Simulation summary

We ran PET-OMAD-S (machine-learned potential) on Ta₂N (ditantalum nitride) in I4₁/amd, No. 141 and found that its formation energy is -0.98 eV/atom. In the lab, Ta2N (phase not stated) shows a formation enthalpy of -65 kcal/mol (298 K).
We ran DFT (r2SCAN) on ordered Si₀.₅Ge₂.₅N₄ in Pm, No. 6 (remark: doubtful: two programs disagree under PBEsol) and found that its formation energy is -0.38 eV/atom.
When AgSbTe₂ (silver antimony telluride) in R3̄m, No. 166 is calculated with RPBE (remark: doubtful: it includes the strain energy of another functional's geometry), the formation energy is -0.04 eV/atom. In experiments on AgSbTe2 (Fm-3m), the formation enthalpy is -44.5 kJ/mol (298 K, EMF).
When Cd₂MgSeTe₂ in P3m1, No. 156 is calculated with revPBE+D3, the formation energy is -0.59 eV/atom.
When ordered Ge₀.₇₅Si₁.₂₅C in P3m1, No. 156 is calculated with PET-OMat-S (machine-learned potential), the formation energy is 0.40 eV/atom.
When Ga2SbCl in P-6m2 is calculated with DFT (r2SCAN) (remark: doubtful: it includes the strain energy of another functional's geometry), the formation energy is -0.23 eV/atom.
We ran DFT (PBEsol) on GaSc6InN8 in C2/m and found that its formation energy is -1.53 eV/atom.
We ran DFT (PBEsol) on ordered Hf₀.₅Zr₀.₅O₂ in P2₁/c, No. 14 and found that its formation energy is -3.52 eV/atom.
We ran SevenNet-l3i5 (machine-learned potential) on Ti3V3Al2C4 in P3m1 and found that its formation energy is -0.69 eV/atom.
We ran DFT (PBEsol) on GaAuS₂ in P4/nmm, No. 129 (remark: doubtful: it includes the strain energy of another functional's geometry) and found that its formation energy is -0.28 eV/atom.
When SnCoAg₂ in Pm, No. 6 is calculated with DFT (PBEsol), the formation energy is 0.16 eV/atom.
When SiO2 in P6222 is calculated with DFT (PBE), the formation energy is -2.79 eV/atom. Measurements on SiO2 (phase not stated) find a formation enthalpy of -910.7 kJ/mol (298 K).
We ran DFT (PBE) on Sn₆S₃Se₂Te in P4/mmm, No. 123 and found that its formation energy is -0.35 eV/atom.
We ran PET-OMat-S (machine-learned potential) on TiSiC₂ in P3m1, No. 156 (12% unlike-species pairs, P3m1 ordering) and found that its formation energy is -0.17 eV/atom.
We ran PW91 on GaScAs₂ in R3̄m, No. 166 and found that its formation energy is -0.56 eV/atom.
When HgPbCs₂Br₆ in P4/mmm, No. 123 is calculated with PET-OMat-S (machine-learned potential), the formation energy is -1.28 eV/atom.
When SnHf in P2₁3, No. 198 is calculated with MACE-MPA-0 (machine-learned potential), the formation energy is -0.28 eV/atom.
We ran DFT (PBE) on Zn₂ScTe₃F in P6̄m2, No. 187 (remark: doubtful: it includes the strain energy of another functional's geometry) and found that its formation energy is -0.99 eV/atom.
When MnLaSi in P4/nmm, No. 129 (ferromagnetically ordered) is calculated with DFT (LDA) (remark: doubtful: it includes the strain energy of another functional's geometry), the formation energy is -0.46 eV/atom.
We ran MACE-MPA-0 (machine-learned potential) on Co₆VTa in P6̄m2, No. 187 and found that its formation energy is -0.16 eV/atom.
When Bi₂Pb₂Te₅ in P3̄m1, No. 164 is calculated with rev-vdW-DF2, the formation energy is -0.24 eV/atom. Experimentally, it has a formation enthalpy of -225 kJ/mol.
When GaInSeTe in P3m1, No. 156 is calculated with PBEsol+D3(BJ) (remark: doubtful: it includes the strain energy of another functional's geometry), the formation energy is -0.31 eV/atom.
We ran DFT (PBE) on antiperovskite Co₃MgC and found that its formation energy is -0.06 eV/atom.
When Al₂InSc₃N₆ in C2, No. 5 is calculated with WC (remark: doubtful: it includes the strain energy of another functional's geometry), the formation energy is -1.35 eV/atom.